First-principles data

A C_i center in α-quartz silica (net spin 1 μB at charge -1 and 0 μB at charge -2) was studied in DD-r2SCAN, where its offset ΔQ of the potential energy curve minima for charge states -1 and -2 equals 1.89 amu^½ Å and its largest atomic displacement between the -1 and -2 charge states equals 0.17 Å.
A Mo_Hf center in monoclinic hafnia (P2_1/c) (net spin 0 μB at charge +2 and 1 μB at charge +1) was studied in HISS, where its offset ΔQ of the potential energy curve minima for charge states +2 and +1 equals 1.81 amu^½ Å and its largest atomic displacement between the +2 and +1 charge states equals 0.14 Å.
Within DD-r2SCAN, a N_i center in β-silicon nitride (P6_3/m) (net spin 1 μB at charge +2 and 0 μB at charge +1) is found to have an offset ΔQ of the potential energy curve minima for charge states +2 and +1 of 3.17 amu^½ Å and a largest atomic displacement between the +2 and +1 charge states of 0.36 Å.
Within DD-r2SCAN, a Mo_Si center in 4H-silicon carbide (P6_3mc) (on the quasi-cubic site of Si, net spin 2 μB at charge 0 and 3 μB at charge -1) (remark: the spin is unsure) is found to have an offset ΔQ of the potential energy curve minima for charge states 0 and -1 of 0.79 amu^½ Å and a largest atomic displacement between the 0 and -1 charge states of 0.06 Å.